DFT results

CaCu4As2 [R-3m]; GGA-PBEsol (remark: without LO-TO splitting); ω_max(Γ): 220 cm⁻¹